Computed values

RbNaLi2Te2 in P4mm
functional: r2SCAN
ρ$_{calc}$: 3.427 g/cm^3
mean nearest-neighbour distance: 3.007 angstrom
unit cell dimension a: 4.678 angstrom
lattice parameter c: 8.360 angstrom
mean bond length between the Te site and its 4 nearest neighbours: 2.835 angstrom

copper(I) arsenide (Cu$_3$As) in Pm-3m, cubic
functional: HSE06
ρ$_{calc}$: 4.550 g/cm^3
mean nearest-neighbour distance: 2.297 angstrom
unit cell dimension a: 4.593 angstrom
mean bond length between the As site and its 6 nearest neighbours: 2.297 angstrom
experiment: Cu3As (cubic, I-43d): density 8 g/cm³